Simulation summary

compound, space group, case, method, remark, result
tetragonal HfFeAl₅, P4/mmm, "Fe-site Mo, 1 in every 4 substituted", HSEsol, -, density of states within about 0.4 eV of the Fermi level 0.333 states/eV per atom
fluorite-type PtSn2, Fm-3m, -, HSE12s, -, density of states within about 0.4 eV of the Fermi level 0.266 states/eV per atom
C15 Laves phase TaV₂, -, "Ta-site Mg, 1 in every 8 substituted", r2SCAN, -, density of states within about 0.4 eV of the Fermi level 1.091 states/eV per atom
NbAu2Zn3, P4/mmm, "neutral Nb vacancy, 24-atom cell", PBEsol, -, density of states within about 0.4 eV of the Fermi level 0.464 states/eV per atom
orthorhombic CaLaAgSi₃, Fmmm, -, HISS, -, density of states within about 0.4 eV of the Fermi level 0.303 states/eV per atom
La3RuTe2, I4/mmm, "Ba substituting for La (6-fold site), 1 in 15", PBEsol, -, density of states within about 0.4 eV of the Fermi level 0.580 states/eV per atom
tetragonal iron distannide, I4/mcm, "Fe-site Ti, 1 in every 8 substituted", PBEsol, not the ground state, density of states within about 0.4 eV of the Fermi level 0.655 states/eV per atom; spin polarisation near the Fermi level -29.76 %; net spin moment of the cell 9.814 μB; largest spin moment on one atom 1.878 μB
tetragonal Mg₅In₄Ga, P4/mmm, "neutral Mg monovacancy (site 3 of 3), simulation box of 40 atoms", r²SCAN+D3(BJ)-ATM, -, density of states within about 0.4 eV of the Fermi level 0.361 states/eV per atom
tetragonal CaRh₂Si₂, I4/mmm, -, HSE06, -, density of states within about 0.4 eV of the Fermi level 0.249 states/eV per atom
orthorhombic HfCoSi, Pnma, "Hf-site Sc, 1 in every 8 substituted", r²SCAN+SOC, -, density of states within about 0.4 eV of the Fermi level 0.635 states/eV per atom
L12 triiron aluminide, Pm3̄m, "Fe-site Pd, 4.17% Pd substitution", r2SCAN, -, density of states within about 0.4 eV of the Fermi level 0.472 states/eV per atom; spin polarisation near the Fermi level -43.90 %; net spin moment of the cell 55.93 μB; largest spin moment on one atom 2.607 μB
hexagonal K₂Mo₃As₃, P6̄m2, "neutral Mo interstitial, simulation box of 32 atoms", r2SCAN, -, density of states within about 0.4 eV of the Fermi level 0.428 states/eV per atom